DFT results

compound & symmetry & case & functional & remark & result \\
\hline
AlN (aluminium nitride) & - & Ca_Al-S_N associate, charge 0, atom: Ca with 4 N at 2.17 to 2.52 Å and 1 S at 2.47 Å, part of the defect & DFT (r2SCAN) & - & Ca Bader charge q (ground state) 1.36 e \\
GaN (gallium mononitride) & - & Ca_Ga-F_i associate, charge -2, atom: Ca with 1 F at 2.08 Å and 4 N at 2.23 to 2.34 Å, part of the defect & DFT (r2SCAN) & - & Ca Bader charge q (ground state) 1.46 e \\
interstitial Ca in borosilicate glass at 4 B : 15 Si & - & charge state +2, ground-state site in each structural model, averaged over models & DFT (r2SCAN) & the glass is a bond-switching model & Ca Bader charge 1.73 e; M_tot 0.0 Bohr magnetons \\
excess Ca atom in non-crystalline HfO2 & - & charge q = +2, average of all cells & DFT (r2SCAN) & a learned potential made the glass & Q_Bader(Ca) at the saddle point of the migration path 1.51 e; total spin moment at the transition state (TS) of the hop 0.0 Bohr magnetons; Ca nearest-neighbor distance at the top of the migration barrier 2.09 Å; network deformation energy of the glass in the activated state of the diffusion hop 3.44 eV \\
Nb2N & P-31m & Ca migration by the vacancy mechanism, on Nb's site, paired with a vacancy of Nb & DFT (r2SCAN) & - & QTAIM (Bader) net atomic charge of Ca at the saddle point 1.19 e; local magnetic moment on Ca in the transition state 0 Bohr magnetons; relaxation volume at the saddle point 4.5 Å^3; d_min(Ca-N) at the TS 2.27 Å \\